Calculated properties

| compound | space group | system | method | remark | result |
|---|---|---|---|---|---|
| AlCu$_3$ | Pmmn, No. 59 | free-standing 0.64 nm diameter [001] nanowire, with the a axis shorter than b, 12 atoms per repeat, as Al3Cu9, 300 K, current along the wire, by projection on atomic spheres | r²SCAN | partly reconstructed from the ideal cut; another spin state competes | ballistic conductance projected onto the under-coordinated atoms, normalised to the total 92.0 % |
| [Mn(C$_2$O$_4$)(H$_2$O)$_4$]+ in water | - | octahedral, quintet, ligand bound by 2 carboxyl O; ligand, in any protonation state: oxalate | B3LYP-D4/C-PCM with no outer waters | - | d(Mn–O_carboxyl) 1.896 Å; shortest Mn–OH2 bond length 2.009 Å; d$_{max}$(Mn–OH2) 2.221 Å |
| α-AlF3(01-12) at its sixfold site | - | reaction Al(CO)* + 3 F* → Al vacancy + AlF3(CO)(g) at a top Al atom (originally bonded to 6 F), 1.92 nm² cell | rev-vdW-DF2//r²SCAN+rVV10 | not checked against measurements; a state may be metastable | E$_{des}$ of the etch product 4.49 eV |
| Mn diffusion along the Σ9 (111)/(-1-15)[1-10] asymmetric tilt grain boundary in fcc Cu | - | - | RPBE | the same calculation in r2SCAN missed its lab check; metastable, as the host can rebuild around the defect | ΔE for moving the solute from its most stable bulk Cu site to the segregation site (negative = downhill) -0.17 eV |
| O vacancy near the interface between amorphous Al$_2$O$_3$ and monolayer WSe$_2$, Al$_2$O$_3$ on top | - | 3.8 Å into the amorphous Al2O3 from interface 2, at a site bonded to 3 Al | HISS | one site in one model; one charge is only metastable; not converged with the cell's size; a lower structure may be missing; the same calculation in HSE06 missed its lab check | +2/+1 transition energy above the valence-band top of single-layer WSe$_2$ 2.32 eV |
| rearranged form of bare C54-TiSi$_2$(001), after adsorbing 30.6 F per nm² | - | reaction F(g) → F(surface), 1.57 nm² cell | r²SCAN+rVV10 | not checked against measurements; a rebuilt layer, which a real surface needn't reach | mean energy change of the reaction on going from zero to this coverage -5.11 eV |
| amorphous Ga-Zn-O with Ga:Zn = 1:1 | - | O atom (bonded to 2 Ga and 1 Zn; 3.18 Å from the defect) at an O vacancy (charge 0; the missing O was bonded to 2 Ga and 1 Zn; nearest metals Ga at 1.7 Å, Zn at 1.9 Å, Ga at 2.9 Å, Ga at 3.0 Å and Ga at 3.6 Å) | LAK on r²SCAN geometries | such values missed their lab check; a learned potential made the glass; includes a lasting rearrangement of the glass | ¹⁷O quadrupole coupling C_Q (eQV_zz/h) 4.18 MHz |
| ferroelectric o-phase (Pca21) Hf$_{0.5}$Zr$_{0.5}$O$_2$ (001) layer between two grounded N-terminated TiN (111) contacts | - | 8 cation planes thick, ordered alloy, rock-salt TiN strained to fit the film, abrupt single-domain model, polarization counted from cubic fluorite, with 1 O removed for each outermost cation at its top interface | r²SCAN+rVV10 | not checked against measurements; an electrode reconstructed | polarisation-induced change in mean electron barrier Δφ$_n$ (both interfaces, up state minus down state) -2.32 eV; up-polarity energy with respect to down polarity 1.72 J/m^2; top-electrode voltage at which both polarization states are equally stable (to first order) -1.41 V |
| cubic AsB | F$\bar{4}$3m, No. 216 | B-site vanadium, net spin 2 μB at charge 0 and 3 μB at charge -1, in a metastable form at charge -1 | HISS | such values missed their lab check | vertical emission energy for radiative electron capture at charge state 0 0.21 eV; vertical optical ionization energy, electron to the conduction band, initial charge state -1 0.65 eV; vertical transition energy for radiative hole capture, initial charge state -1 1.50 eV; vertical photoionization energy for hole emission from charge state 0 1.94 eV |
| an As vacancy near the interface of HfO2 on GaAs(110) | - | 7.1 Å into the GaAs from interface 1, the upper (110) face of GaAs against HfO2, at a site bonded to 4 Ga | r²SCAN | one site in one model; the same calculation in HSE06 missed its lab check | spacing of the (q/q−1) and (q+1/q) charge transition levels, U_eff = ε(q/q−1) − ε(q+1/q), at q = +2 -0.34 eV; spacing of the (q/q−1) and (q+1/q) charge transition levels, U_eff = ε(q/q−1) − ε(q+1/q), at q = +1 0.98 eV; spacing of the (q/q−1) and (q+1/q) charge transition levels, U_eff = ε(q/q−1) − ε(q+1/q), at q = 0 -0.11 eV |
| Mo$_3$Si | Pm$\bar{3}$n, No. 223 | Br interstitial, under 1 bar each of HBr and H2, if no compound forms | r²SCAN | not checked against measurements; the small cell strains the interstitial, raising its energy | log₁₀ c$_{eq}$ (dissolved Br atoms per host atom, T = 100 °C) -149.2; log₁₀ c$_{eq}$ (dissolved Br atoms per host atom, T = 400 °C) -85.1; log₁₀ c$_{eq}$ (dissolved Br atoms per host atom, T = 800 °C) -55.3 |
| GaSb:C (F-43m, N_C = 5.5×10²⁰ cm⁻³, 3.12% of Ga sites) | - | periodic array of neutral dopants, at the undoped r2SCAN+rVV10 lattice, no spin-orbit coupling | LAK on r²SCAN geometries | not checked against measurements | total moment μ$_{tot}$ per dopant 0.17 μ_B; local magnetization on C 0.02 μ_B; mag. moment on the atoms bonded to C 0.06 μ_B |
| atomic S on the stepped Mo(321) surface | - | 1.8 S atoms/nm², most stable site | rev-vdW-DF2 | this method missed its lab check on pure metals | ΔE$_{ads}$ for H$_2$S(g) + * → S* + H$_2$(g) (negative if exothermic) -2.96 eV |
| single adatom of Bi at a step of type A (square microfacet) on Pd(111) | - | - | GGA-PBEsol | the same calculation in r2SCAN+rVV10 missed its lab check on barriers | upper-terrace surface diffusion activation energy, hop mechanism 0.096 eV; diffusion barrier for hopping along the lower step edge 0.417 eV; energy barrier for an adatom at the upper step edge to hop down to the lower terrace 0.793 eV; ESB for a descending hop (descent transition state relative to terrace transition state) 0.807 eV; E$_{ex}$ for descent of the step (from the upper edge) 0.299 eV; saddle-point energy for step descent by exchange relative to the terrace-diffusion saddle point 0.312 eV |
| zinc-blende ZnS | F-43m | S on Zn's site, net spin 1 μB at charge +1 and 0 μB at charge 0 | r²SCAN | such energies were too low in their lab check | vertical emission energy for radiative electron capture at charge state +1 1.77 eV; vertical photoionization energy for hole emission from charge state +1 0.94 eV |
| amorphous mixed oxide of indium, gallium and zinc in the atomic proportions 1:4:1 | - | O atom (bonded to 2 Ga and 1 Zn; 3.43 Å from the defect) at interstitial H (charge -1; as H on metal; nearest metals Zn at 1.7 Å, In at 1.8 Å, Ga at 2.8 Å, Ga at 2.9 Å and Ga at 3.4 Å) | HSE06 on r²SCAN geometries | such values missed their lab check; a learned potential made the glass; usually not the lowest form at this charge | ¹⁷O quadrupole coupling C_Q (eQV_zz/h) 5.45 MHz |